Simulation summary

Calculations on CaCo2As2 (I4/mmm) with DFT-r2SCAN yield a magnetization M of 0.3 Bohr magnetons per atom. Calculations on ScSe₂Tl (P6₃/mmc) with DFT-r2SCAN yield a magnetization M of 0.0 Bohr magnetons per atom. Calculations on CaNi₃O₆ (Cmmm) with DFT-r2SCAN yield a magnetization M of 0.0 Bohr magnetons per atom. With DFT-r2SCAN, we obtain for BaTiO3 (Cmc21) a magnetization M of 0.0 Bohr magnetons per atom. Calculations on Al₆PdPt₂ (P3̄m1) with DFT-PBEsol yield a magnetization M of 0.0 Bohr magnetons per atom. With DFT-r2SCAN, we obtain for Ba₅Ga₆O₁₄ (Cmc2₁) a magnetization M of 0.0 Bohr magnetons per atom. Calculations on AlGaI₄ (C2/c) with DFT-r2SCAN yield a magnetization M of 0.0 Bohr magnetons per atom. With r2SCAN+U, we obtain for AlCu₂O₄ (P2/m) a magnetization M of 0.0 Bohr magnetons per atom. Calculations on BaLaN₃Nb₂O₃ (Pmc2₁) with r2SCANh yield a magnetization M of 0.0 Bohr magnetons per atom. With DFT-r2SCAN, we obtain for CsPt9AgGeSb2 (Amm2) a magnetization M of 0.0 Bohr magnetons per atom. Calculations on CaPb₃Te₄ (Pm3̄m) with r2SCAN+rVV10 yield a magnetization M of 0.0 Bohr magnetons per atom. With DFT-r2SCAN, we obtain for Pt₃RhW₂ (Pmn2₁) a magnetization M of 0.0 Bohr magnetons per atom. With DFT-r2SCAN, we obtain for AlCoO₃ (R3c) a magnetization M of 0.0 Bohr magnetons per atom. With r2SCAN+rVV10, we obtain for Be2PoTe (P-4m2) a magnetization M of 0.0 Bohr magnetons per atom. With DFT-HSE06, we obtain for Mn₂N₄WZn (P4̄2m) a magnetization M of 0.0 Bohr magnetons per atom. Calculations on O₉Te₃W (R3̄) with r2SCAN+rVV10 yield a magnetization M of 0.0 Bohr magnetons per atom. With r2SCAN+U, we obtain for AlBe₃CuO₅ (P3m1) a magnetization M of 0.0 Bohr magnetons per atom. With DFT-PBEsol, we obtain for CN₃Ta₄ (P3̄m1) a magnetization M of 0.0 Bohr magnetons per atom. Calculations on Na₂S₃ (disodium trisulfide) (Cmc2₁) with r2SCAN+rVV10 yield a magnetization M of 0.0 Bohr magnetons per atom. Calculations on MnGe7O16 (Immm) with DFT-HSE06 yield a magnetization M of 0.0 Bohr magnetons per atom. With r2SCAN+U, we obtain for FMoO₅V (P31m) a magnetization M of 0.0 Bohr magnetons per atom. Calculations on TiP₂O₇ (titanium(IV) pyrophosphate) (P2₁/c) with r2SCAN+rVV10 yield a magnetization M of 0.0 Bohr magnetons per atom. Calculations on AlAs₄GaHgSi (Pc) with DFT-HSE06 yield a magnetization M of 0.0 Bohr magnetons per atom. With DFT-r2SCAN, we obtain for NZr₂ (P4₂/mnm) a magnetization M of 0.0 Bohr magnetons per atom. With DFT-r2SCAN, we obtain for B₄GaN₅ (I4̄m2) a magnetization M of 0.0 Bohr magnetons per atom. With DFT-r2SCAN, we obtain for Tc₂Tm (P6₃/mmc) (remark: 4f moments left out) a magnetization M of 0.0 Bohr magnetons per atom. Calculations on Li3Nb2Mo2Ru4GaGe3 (Cm) with DFT-HSE06 yield a magnetization M of 0.0 Bohr magnetons per atom. Calculations on PbSc3Te6 (R-3) with DFT-r2SCAN yield a magnetization M of 0.0 Bohr magnetons per atom. Calculations on IrSiV (F4̄3m) with DFT-r2SCAN yield a magnetization M of 0.0 Bohr magnetons per atom. With optB86b-vdW, we obtain for BeRe₂O₈ (beryllium perrhenate) (P3̄m1) a magnetization M of 0.0 Bohr magnetons per atom. With r2SCAN+rVV10, we obtain for Bi₃Sm (Pm3̄m) (remark: 4f moments left out) a magnetization M of 0.0 Bohr magnetons per atom. With DFT-PBEsol, we obtain for Ti7Si4N13 (R-3m) a magnetization M of 0.0 Bohr magnetons per atom.